With HSE06 hybrid DFT, we obtain for monoclinic Ga₂CdMg₂BaGe₂O₁₀F₂ in C2 a heat of formation of -2.35 eV/atom.

With r2SCAN meta-GGA, we obtain for tetragonal TlHg₅K₉Te₅ in I4̄ a heat of formation of -0.85 eV/atom.

Calculations on Ta2CrFeC3 in Cm with r2SCAN meta-GGA yield a heat of formation of -0.30 eV/atom.

Calculations on cubic Al₂CuRh in Fm3̄m with r2SCAN meta-GGA yield a heat of formation of -0.67 eV/atom.

Calculations on cubic TaZrRa₂O₆ in Fm3̄m with r2SCAN meta-GGA yield a heat of formation of -3.28 eV/atom.

With r²SCANh, we obtain for triclinic Be₈Zn₃SiTe₁₂ in P1 a heat of formation of -0.40 eV/atom.

With r²SCAN+rVV10, we obtain for triclinic SnGe₃Se₈O₂₄ in P1̄ a heat of formation of -1.17 eV/atom.

Calculations on monoclinic CuLaGe₃ in P2/m with r2SCAN meta-GGA yield a heat of formation of -0.50 eV/atom.

Calculations on monoclinic IrGa₅Si₃O₁₅ in P2₁/m with HSE06 hybrid DFT yield a heat of formation of -2.13 eV/atom.

With r2SCAN meta-GGA, we obtain for Ni4TlPb4Bi8 in P21 a heat of formation of 0.02 eV/atom.

Calculations on Y3MgONSe3 in P21/m with r²SCAN+rVV10 yield a heat of formation of -2.30 eV/atom.

With r2SCAN meta-GGA, we obtain for monoclinic GaB₂₆As₂₇ in C2 a heat of formation of -0.09 eV/atom.

Calculations on ScMoGe in P-62m (no spin) with r2SCAN meta-GGA yield a heat of formation of -0.43 eV/atom.

Calculations on cubic thallium(I) molybdate in Fd3̄m with r2SCAN meta-GGA yield a heat of formation of -1.64 eV/atom.

With r2SCAN meta-GGA, we obtain for Ba4Ti6O13N in Fmm2 a heat of formation of -3.22 eV/atom.

Calculations on CsGa4O(OH)3F8 in Cm with r2SCAN meta-GGA yield a heat of formation of -2.33 eV/atom.

Calculations on orthorhombic NbTi₂ScZn₂O₁₀ in Pbcm with r2SCAN meta-GGA yield a heat of formation of -2.88 eV/atom.

With r2SCAN meta-GGA, we obtain for tetragonal TaTi₂CN₂ in P4/nmm a heat of formation of -1.49 eV/atom.

Calculations on rhombohedral Cu₉Sr₉KP₉ in R3m with r²SCAN+rVV10 yield a heat of formation of -0.90 eV/atom.

With r2SCAN meta-GGA, we obtain for orthorhombic U₃As₅S in Pmmn a heat of formation of -1.07 eV/atom.

Calculations on cubic Bi₇Ag₈TlCs₁₆Cl₄₈ in Fm3̄m with HSEsol yield a heat of formation of -1.45 eV/atom.

With r2SCAN meta-GGA, we obtain for monoclinic Ag₂₄Pd₁₁Sb in Cm a heat of formation of -0.07 eV/atom.

With r²SCAN+U+rVV10, we obtain for tetragonal nickel(II) niobate in P4₂/mnm a heat of formation of -2.60 eV/atom.

Calculations on monoclinic Sn₂CuPtNa₂ in P2₁/c with r2SCAN meta-GGA yield a heat of formation of -0.31 eV/atom.

Calculations on tetragonal RuSrLi₂Si in P4/nmm with r2SCAN meta-GGA yield a heat of formation of -0.36 eV/atom.

Calculations on monoclinic Nb₃O₁₂P₂F in P2₁/c with r²SCAN+rVV10 yield a heat of formation of -2.78 eV/atom.

With r2SCAN meta-GGA, we obtain for Fe3GaGe2 in P6/mmm a heat of formation of -0.08 eV/atom.

With HSE06+D3, we obtain for triclinic Au₄Sb₄P₈IF₄₇ in P1 a heat of formation of -2.26 eV/atom.

With r²SCAN+rVV10, we obtain for tetragonal In₃Li₃SiTe₄Se₄ in P4̄ a heat of formation of -0.77 eV/atom.

With r2SCAN meta-GGA, we obtain for hexagonal Cu₅S₃ in P6₃/mmc a heat of formation of -0.21 eV/atom.

With rev-vdW-DF2, we obtain for trigonal Bi₂SeS₂ in P321 a heat of formation of -0.39 eV/atom.

With r2SCAN meta-GGA, we obtain for TaW3C4 in P-6m2 a heat of formation of -0.19 eV/atom.